DFT results

film of olivine-type Ca2GeO4 (010) on cubic Si (100), coincidence cell 2
functional: r²SCAN+rVV10
work of separation: 1.75 J/m²
shortest distance across: 1.68 Å
interface dipole: -2.30 eV

film of cubic Ir (111) on rhombohedral GeSb2Te4 (0001)
functional: r²SCAN+rVV10
remark: this method failed a lab check: work of separation
work of separation: 1.74 J/m²

MgBr2/PtS2 bilayer
functional: HSE06 with r²SCAN's spin-orbit shift
calculated lower sheet's gap: 2.62 eV
calculated upper sheet's gap: 5.90 eV

La4Al6O15 (space group C2/c)
functional: DFT (r2SCAN)
shear modulus: 33 GPa
Young's modulus: 87 GPa

film of spinel Mg2GeO4 (110) on tetragonal SrS2 (112)
functional: r²SCAN+rVV10
work of separation: 1.62 J/m²
shortest distance across: 2.45 Å
interface dipole: 0.533 eV

Ti3SnC2 MAX phase (space group P63/mmc)
functional: r²SCAN+rVV10
work of adhesion to Ru(0001) by r2SCAN+rVV10: 5.38 J/m²
wetting ratio with Ru(0001) by r2SCAN+rVV10: 0.834

antifluorite Rh2P (100)/tetragonal BaTiO3 (100) stack
functional: r²SCAN+rVV10 with HSE06 band edges
remark: this method failed a lab check: a barrier's change between two metals on one substrate
electron barrier: 0.816 eV
hole barrier: 2.47 eV

GaAs/ZnxMg1−xSe (x = 0.5625) on a (110) Ge substrate
functional: HSE06 + spin-orbit coupling
hole barrier from the first layer into the second: 1.29 eV
calculated first layer's gap: 1.31 eV
calculated second layer's gap: 2.77 eV

In(101) on Ga2O3(010) (β-gallia structure)
functional: r²SCAN+rVV10
remark: this method failed a lab check: a work of adhesion's change between two substrates
work of separation: 1.28 J/m²
work of adhesion (at most twice the metal's surface energy): 1.03 J/m²
contact angle: 0 degrees

film of cubic Ni3Ge (110) on β-W (100), coincidence cell 3
functional: r²SCAN+rVV10
work of separation: 5.85 J/m²
shortest distance across: 2.40 Å
contact potential: -0.548 eV

tetragonal TlInTe2 (space group I4/mcm)
functional: hybrid DFT (HSE06)
calculated band gap: 1.15 eV
experiment: band gap = 0.86 eV (indirect)

Li4Hg3Sb (space group I4/mmm)
functional: r²SCAN+rVV10
volume: 18.8 Å³ per atom

half-Heusler ZrCoBi (110) deposited on monoclinic As2Se3 (010)
functional: r²SCAN+rVV10 with HSE06 band edges
valence offset (film less substrate): 0.528 eV
conduction offset (film less substrate): -0.141 eV

film of rhombohedral NdAlO3 (0001) on tetragonal MgF2 (101)
functional: r²SCAN+rVV10
work of separation: 1.49 J/m²
shortest distance across: 1.89 Å
interface dipole: -0.315 eV

amorphous ZrO2–CuTa interface
functional: r²SCAN with HSE06 band edges
remark: a learned potential made the glass; doubtful
hole barrier: 3.94 eV

film of orthorhombic OsAs2 (010) on cubic AlP (100), coincidence cell 2
functional: r²SCAN+rVV10
shortest distance across: 2.33 Å